First-principles data

With HSE06, we obtain for BiCl6Rb [#166] (in the CsBiCl6 lattice) a mean distance to the closest neighbouring atom of 2.671 Å and an average distance from the Rb site to its 12 nearest neighbors of 4.031 Å.
Calculations on CGaRu3 [#221] (in the Co3GaC lattice) with r2SCAN yield a mean distance to the closest neighbouring atom of 2.001 Å and an average distance from the Ru site to its 2 nearest neighbors of 1.848 Å.
Calculations on Co4EuP3 [#123] ((001) plane strained biaxially by +2%, remaining dimensions unchanged) with PBEsol yield a mean distance to the closest neighbouring atom of 2.302 Å, a minimum first-shell distance around Co of 2.185 Å and a first-shell Co bond distance (max.) of 2.256 Å.
Calculations on FHfN [#166] with HSE06 yield a mean distance to the closest neighbouring atom of 2.217 Å, an a-axis length of 3.622 Å, a lattice parameter c of 18.32 Å and an average distance from the Hf site to its 8 nearest neighbors of 2.264 Å.
With PBEsol, we obtain for La2NiLiGe4 [Amm2] (on the lattice of La2NiCuGe4) a mean distance to the closest neighbouring atom of 2.566 Å and an average distance from the Li site to its 5 nearest neighbors of 2.471 Å.
Calculations on Bi2Sb2Se3 [R-3m] (on the lattice of Bi2Sb2S3) with rev-vdW-DF2 yield a mean distance to the closest neighbouring atom of 2.892 Å and a first-shell ⟨d⟩ at the Se site of 2.948 Å.
Calculations on Al2In3N2P3 [#160] ((0001) plane strained biaxially by -3%, remaining dimensions unchanged) with r2SCAN yield a mean distance to the closest neighbouring atom of 2.181 Å, a minimum first-shell distance around In of 2.139 Å and a first-shell In bond distance (max.) of 2.517 Å.
With r2SCAN, we obtain for CdO3Zn2 [#156] (in the MgZn2O3 lattice) a mean distance to the closest neighbouring atom of 1.931 Å and an average distance from the Cd site to its 4 nearest neighbors of 2.100 Å.
Calculations on MnNi4Pd [#216] (two-up, two-down spin sequence) with PBEsol yield a mean distance to the closest neighbouring atom of 2.447 Å.
With PBEsol, we obtain for tetrataenite (FeNi) ([001], [110] shear strain component = +2.25%) a mean distance to the closest neighbouring atom of 2.455 Å, a minimum first-shell distance around Ni of 2.455 Å and a first-shell Ni bond distance (max.) of 2.511 Å.
Calculations on HgPbSe6Sn4 [#10] ((010) plane strained biaxially by +3%, remaining dimensions unchanged) with r2SCAN yield a mean distance to the closest neighbouring atom of 2.966 Å, a minimum first-shell distance around Pb of 3.085 Å and a first-shell Pb bond distance (max.) of 3.146 Å.
Calculations on CoFe8Ni3 [#10] (in the CoFe8Pt3 lattice) with PBEsol yield a mean distance to the closest neighbouring atom of 2.544 Å and an average distance from the Ni site to its 12 nearest neighbors of 2.593 Å.
Calculations on MnFe3CoNi3 [Imm2] (on the lattice of MnFe3PtNi3) with PBEsol yield a mean distance to the closest neighbouring atom of 2.517 Å and an average distance from the Co site to its 12 nearest neighbors of 2.532 Å.
Calculations on La6Pb2Sn [#38] (in the La6GePb2 lattice) with r2SCAN yield a mean distance to the closest neighbouring atom of 3.207 Å and an average distance from the Sn site to its 8 nearest neighbors of 3.246 Å.
With r2SCAN, we obtain for SeSn3Te2 [#139] (in the Ge3SeTe2 lattice) a mean distance to the closest neighbouring atom of 2.873 Å and an average distance from the Sn site to its 6 nearest neighbors of 2.935 Å.
With r2SCAN, we obtain for Cd5S2Se3SnTe [#8] ([010], [100] shear strain component = +4.5%) a mean distance to the closest neighbouring atom of 2.759 Å, a minimum first-shell distance around Sn of 2.807 Å and a first-shell Sn bond distance (max.) of 3.019 Å.